Calculated properties

Calculations on BaSn3O4 in P-62c with G0W0 with the Wannier-Mott model (from r²SCAN) (remark: with the binding by the Wannier-Mott model) yield a calculated optical gap by G0W0 and the Bethe-Salpeter equation of 2.96 eV and an energy of the lowest direct exciton by G0W0 and the Bethe-Salpeter equation of 2.96 eV. With an optimally tuned hybrid (PBE-based), we obtain for gold scandium oxide (AuScO₂) in P6₃/mmc a tuned share of exact exchange at short range of 31.8 % and a spread of the Wannier function that it's tuned on of 1.33 Å².